{"compound": "product complex of PtF₆ + HN(CH₃)₂ → Pt(N(CH₃)₂)F₅ + HF (gas-phase protolysis)", "system": "triplet", "method": "ωB97M-V//ωB97X-D3(BJ)", "remark": "not checked against measurements; strong spin-orbit coupling is left out", "enthalpy relative to the separated reactants at 298 K [kJ/mol]": -348.3}
{"compound": "gas-phase reaction Ga(SiH3)3 → Ga(SiH3)2 + SiH3", "method": "a collision-limit estimate on CCSD(T)//PBE0-D3(BJ)", "remark": "not checked against measurements", "log10(k∞,max/s⁻¹) at 200 °C": -12.1, "log10(k∞,max/s⁻¹) at 300 °C": -6.7, "log10(k∞,max/s⁻¹) at 400 °C": -2.9}
{"compound": "α-cristobalite SiO2(101) with 4.9 single silanols per nm²", "system": "band of the C-H stretch of CH bonded to two O (one mode per cell) at the reacting site after the step O-HfCl3* + HCOOH → O-HfCl2(O2CH)* + HCl (earlier: HfCl4 binds at O-H and loses Cl as HCl), 1.6 nm² cell", "method": "r²SCAN+rVV10", "remark": "not checked against measurements; the product may have lower forms", "integrated IR absorption intensity per cell, polarised along the surface normal [km/mol]": 3.1}
{"compound": "the reaction Rh(MeCp)(chd)* + H* → Rh(chd)* + MeCpH* on Rh(211) precovered with 11.2 H per nm²", "system": "1.78 nm² cell, MeCpH: 1-methylcyclopentadiene, chd: 1,3-cyclohexadiene", "method": "rev-vdW-DF2", "remark": "this method missed its lab check on clean surfaces' barriers; the clean surface's value is doubtful; the barrier may be too low, as DFT didn't follow the whole path; only an estimate, as no saddle converged; the clean surface's cell may differ in width", "transition-state energy relative to that on the clean surface, both referenced to the gas phase [eV]": 0.94}
{"compound": "oxygen vacancy with incorporated fluorine near the interface between amorphous HfO2 and the amorphous SiO2 beneath it", "system": "5.5 Å into the amorphous SiO2 from interface 1", "method": "HSE06", "remark": "one site in one model", "M_tot (spin) for charge state +1 [Bohr magnetons]": 0.00, "shortest interatomic distance from the F atom to a bonded neighbour, Si, charge state +1 [angstrom]": 1.687, "IAO atomic charge of F for the defect in charge state +1 [e]": -0.44}
{"compound": "monoclinic hafnia", "system": "nitrogen–nitrogen defect pair (N_{O}–N_{O}), on the O site with 4 Hf neighbours at a mean 2.20 Å and the O site with 4 Hf neighbours at a mean 2.20 Å, net spin 0 μB at charge 0 and 1 μB at charge -1, in a metastable form at charge 0", "method": "DD-r²SCAN", "remark": "one charge is never the lowest (negative U); a lower electronic state was found; such values missed their lab check", "vertical emission energy for recombination of a conduction band electron with the defect in charge state 0 [eV]": 0.23, "vertical optical ionization energy, electron to the conduction band, initial charge state -1 [eV]": 5.87}
{"compound": "one Al adatom on Al(111) with substitutional Ir at x = 0.25 in the first atomic layer", "method": "r²SCAN+rVV10", "remark": "a lower site may have been missed; the adatom is metastable, as it's lower once it enters or rearranges the surface; the added element's arrangement is assumed", "d(ad–Al), shortest, most stable site [angstrom]": 2.69, "adatom height at the lowest-energy site, relative to the outermost atom of the clean surface [angstrom]": 2.19, "absolute Hirshfeld spin moment of the adatom at its most stable site [Bohr magnetons]": 0.00}
{"compound": "reaction Ru(C2H5)Cp(CO)2* → Ru(C2H5)(CO)2* + (Cp)* on Ru(0001) precovered with 10.1 H per nm²", "system": "1.59 nm² cell", "method": "rev-vdW-DF2", "remark": "this method missed its lab check on clean surfaces' barriers; the barrier may be too high, as the path starts above the reactants' lowest state; the search may have missed a lower arrangement of the layer; DFT didn't follow the whole path", "Ea from the adsorbed reactant [eV]": 1.34, "ETS relative to the gas-phase reactant [eV]": -1.12}
{"compound": "bare AlN(10-10) surface with no adsorbates", "system": "band of the antisymmetric C-H stretch of CH3 bonded to N (mixed with the C-H stretch of CH3 bonded to N; the 3rd highest in wavenumber of 3 such; 2 modes per cell) at the reacting site after the step Hf(NMe2)4 → Hf(NMe2)3* + NMe2*, 0.9 nm² cell", "method": "rev-vdW-DF2", "remark": "the product may have lower forms", "average length of the stretching bonds [angstrom]": 1.112}
{"compound": "polar orthorhombic (Pca21) ZrO2 with Y on 3.12% of the cation sites and Cl on 1.56% of the anion sites", "system": "stress-free, one quasi-random Zr31YO63Cl cell, single domain, axis 1 the long one and 3 along the polarization as counted from fluorite", "method": "r²SCAN+rVV10", "remark": "not checked against measurements", "elastic stiffness constant C44 [GPa]": 85, "elastic stiffness constant C55 [GPa]": 86, "elastic stiffness constant C66 [GPa]": 120}
{"compound": "organosilicate glass (SiCOH) with CH2 as a quarter of its bridges (modelled as Si32C16O48H32)", "system": "reaction Si-O + H2S → Si-SH + H-O of one molecule with one Si-O bond, at one 1.62 Å bond picked as typical, with the attacked Si bonded to 4 O, and the leaving O to 2 Si at an angle of 136° to the bond", "method": "transition-state theory on r²SCAN+rVV10", "remark": "not checked against measurements; the glass is a bond-switching model; leaves out any barrier to the bond's final parting; no tunnelling or back reaction", "pre-exponential factor including the ZPE term at 25 °C (log10 of the value in s⁻¹)": 12.2, "base-10 logarithm of the unimolecular rate constant in s⁻¹ for reaction of the pre-reactive complex at 400 °C": -1.8, "base-10 logarithm of the per-bond reaction rate in s⁻¹ under equilibrium with the gas phase (p = 1 bar, T = 400 °C)": -13.2, "pre-exponential factor including the ZPE term at 400 °C (log10 of the value in s⁻¹)": 12.4, "base-10 logarithm of the unimolecular rate constant in s⁻¹ for reaction of the pre-reactive complex at 900 °C": 4.3, "base-10 logarithm of the per-bond reaction rate in s⁻¹ under equilibrium with the gas phase (p = 1 bar, T = 900 °C)": -5.4}
{"compound": "HF attack on the Si-O bond of Si(OH)2-O in the Si(OH)2O(SiH2O)3 ring, a cluster model of SiO2, in water", "system": "3 further explicit waters, etchant at 1 mol/L, an alternative to the lowest path found, associative path", "method": "PBE0-D3(BJ)/SMD//B3LYP-D4", "remark": "this method missed its lab check", "activation free energy at 25 °C (largest rise from the reactants or any earlier minimum) [kJ/mol]": 58.0}
{"compound": "interstitial Li near the interface of HfO2/SiO2 on Si(001) (model 2)", "system": "2.3 Å into the amorphous SiO2 from interface 3, the second interface of SiO2 with HfO2, bonded to 2 O at charge +1", "method": "TASK", "remark": "one site in one model; shallow levels aren't counted", "defect charge stable across the Si bandgap [e]": 1}
{"compound": "gaseous GaCl2(OCH2CF3)", "system": "name: dichloro(2,2,2-trifluoroethoxo)gallium", "method": "binary-encounter-Bethe (BEB) theory on G0W0 levels//ωB97X-D3(BJ)", "remark": "not checked against measurements", "k_ion (Maxwellian electrons, kBT = 2 eV) [m³/s]": 1.8e-16, "k_ion (Maxwellian electrons, kBT = 3 eV) [m³/s]": 2e-15, "k_ion (Maxwellian electrons, kBT = 5 eV) [m³/s]": 1.6e-14, "k_ion (Maxwellian electrons, kBT = 10 eV) [m³/s]": 9.7e-14}
{"compound": "Si(100)-(2×1):Cl with Cl–Si–Si–Cl dimers", "system": "C atom (in CH3; bonded to 3 H, and to Si of the surface) of reacted AlHMe2 (split into CH4AlCl (with Cl from the slab, on Cl) and CH3 (on Si)), coverage 0.85 per nm²", "method": "r²SCAN ΔSCF on r²SCAN+rVV10 geometries", "remark": "its lab check passed, but had no case like this; other products may be lower", "C 1s BE (vs. E_vac of the adsorbate-free surface, one-point calibration to experiment) [eV]": 289.02}
{"compound": "pre-reactive complex of the abstraction W(CH3)6 + Cl → W(CH2)(CH3)5 + HCl in the gas phase", "system": "doublet", "method": "ωB97X-D3(BJ)", "d(C–H) for the bond broken by the reaction [angstrom]": 1.22, "bond order (Mayer) of the C–H bond broken on going from reactants to products": 0.60, "r(Cl–H) for the bond made in the reaction [angstrom]": 1.65, "Cl-H Mayer bond order (bond formed by the reaction)": 0.39}
{"compound": "HfSSe (Se-Hf-S from the bottom) on SnS2 bilayer with the top layer displaced halfway from the AbC AbC toward the AbC BcA stacking", "system": "sites lettered from the bottom, anions in capitals, strained to a common lattice", "method": "optB86b-vdW", "remark": "not checked against measurements", "dipole potential step (upper vacuum relative to lower vacuum) [mV]": 56.5}
{"compound": "thermal ALD of Ni on Ni(111) from Ni(iPr-dad)2, then O3", "system": "doses: 10 Pa for 2 s then 100 Pa for 10 s, with 5 s purges, iPr-dad: 1,4-diisopropyl-1,4-diazabutadiene", "method": "a mean-field microkinetic model on RPBE//rev-vdW-DF2 (worse than guessing on published processes)", "remark": "this model missed its lab check; the growth of metal is probably false, as such processes give oxides; the model has no sink for the precursor's carbon, so any that stays limits growth; saturation is unsure, as dense layers rebuild the surface; no growth of Ni; that may be false, as this functional puts deposition too far uphill", "net Ni GPC at 300 °C [atoms/nm²]": 0.00, "net Ni GPC at 400 °C [atoms/nm²]": 0.00}
{"compound": "C on O's site with added H near the interface of amorphous HfO2 on amorphous In2O3", "system": "6.4 Å into the amorphous In2O3 from interface 1", "method": "HSE06", "remark": "one site in one model; this method missed its lab check", "isotropic C-13 hyperfine coupling of the atom with the most spin at charge state +4 [MHz]": -12.2}
{"compound": "gaseous AuO", "system": "name: gold monoxide", "method": "r²SCAN-D4//ωB97X-D3(BJ)", "adiabatic EA [eV]": 2.30}
{"compound": "wurtzite gallium nitride", "space_group": "P6_3mc", "system": "arsenic–calcium defect pair (As_{N}–Ca_{Ga}), charge +2, spin 1/2, about C1 symmetry, nucleus: N with 3 Ga at 1.89 to 1.94 Å and 1 Ca at 2.17 Å, 3.13 Å from the atom with the most spin", "method": "r²SCAN on HSE06 geometries", "e²Qq/h (¹⁴N) [MHz]": -2.35, "Voronoi spin population of the atom [electrons]": 0.092}
{"compound": "the reaction SiH3Cl* → SiH2Cl* + H* on Si-terminated C54-TiSi2(111) precovered with 3.9 (Cp) per nm²", "system": "1.82 nm² cell", "method": "harmonic transition-state theory on RPBE//rev-vdW-DF2", "remark": "the layer has a lower arrangement that the search missed; the barrier may be too high, as the path starts above the reactants' lowest state; the path may rise further; only an estimate, as no saddle converged", "log10 γ (reaction probability per gas-phase collision with the surface, no blocking by the layer, 300 °C)": -16.0}
{"compound": "the aqueous cleavage of the Ga-O bond of GaCl2(H2O)-OGa(OH)2(H2O) (a cluster model of Ga2O3) by HF with H3O⁺", "system": "3 further explicit waters, etchant at 1 mol/L, its parts already together, a path on which the metal first binds the new group", "method": "PBE0-D3(BJ)/SMD//B3LYP-D4", "remark": "this method missed its lab check; the change with temperature is unreliable; rough, as its top isn't a saddle; the metal has fewer neighbors than in many solids, so may react far more easily than its film; the metal may hold too few waters; ωB97M-V's barriers on metals are below measured ones; forms with a further bridge, which can be much lower, were left out", "base-10 logarithm of the per-bond Eyring rate in s⁻¹ at 80 °C and a pre-associated etchant concentration of 1 mol L⁻¹": 9.0}
{"compound": "ZrHI3* + H* → ZrI3* + H2* on Al-terminated D0₂₃-ZrAl3(110)", "method": "optB88-vdW//rev-vdW-DF2", "remark": "this method puts whole depositions too far uphill", "ΔE_rxn (species adsorbed separately) [eV]": 0.95}